DFT results

A surface Zn atom (bonded to 3 O, and to Br of the adsorbate; 1.1 Å below the adsorbate-free surface's top heavy atom; one of 2 alike) beside the adsorbed product of the step O-H* + SnBr4 → O-SnBr3* + HBr on (0001) face of wurtzite-structure ZnO after hydroxylation, carrying 5.6 OH bridges per nm² (adsorbed at an areal density of 0.92/nm²) was studied in PBEsol ΔSCF on r2SCAN+rVV10 geometries (remark: its lab check passed, but had no case like this; the slab has an unscreened polarization field; the slab's own field lowers the top's lines by roughly 0.2 eV against the substrate's; its calibration, in a metal, may not carry over; the product may have lower forms), where its core-level Zn 2p3/2 binding energy (from the vacuum level of the adsorbate-free surface, calibrated to one measured line) equals 1024.43 eV.